Computed values

Au5Mo (Cmmm); PET-OMat-S (machine-learned potential) (remark: not the ground state); lowest optical phonon at the zone centre (negative if imaginary): 60.43 cm⁻¹
VKSe2 (P63/mmc); PBEsol; lowest optical phonon at the zone centre (negative if imaginary): 44.98 cm⁻¹
TcCaF6 (Fm-3m); PET-MAD-S 1.6 (machine-learned potential); lowest optical phonon at the zone centre (negative if imaginary): 59.36 cm⁻¹
C12H12N2Te2 (P-1); r2SCAN+D3(BJ); lowest optical phonon at the zone centre (negative if imaginary): 44.15 cm⁻¹
carbon disulphide (P42/mnm), under 4 GPa; LDA; lowest optical phonon at the zone centre (negative if imaginary): 91.46 cm⁻¹
PdBaCl6 (R-3m); PET-OMat-S+D3(BJ) (machine-learned potential); lowest optical phonon at the zone centre (negative if imaginary): -53.64 cm⁻¹
Sn4Cu2Ni (C2/m); HSE06; lowest optical phonon at the zone centre (negative if imaginary): 71.94 cm⁻¹
Pb7Sc3 (Cmmm); PBEsol; lowest optical phonon at the zone centre (negative if imaginary): 25.89 cm⁻¹
Ni3Ti (R-3m); MEAM (force field); lowest optical phonon at the zone centre (negative if imaginary): 132.8 cm⁻¹
WSnS4 (P-4m2); PET-OMat-S (machine-learned potential); lowest optical phonon at the zone centre (negative if imaginary): 51.55 cm⁻¹
Ga4HgAs4S (R3m); PBEsol; lowest optical phonon at the zone centre (negative if imaginary): 26.28 cm⁻¹
Cu6LaAs2 (P4/mmm); PET-OMAD-S (machine-learned potential); lowest optical phonon at the zone centre (negative if imaginary): 54.12 cm⁻¹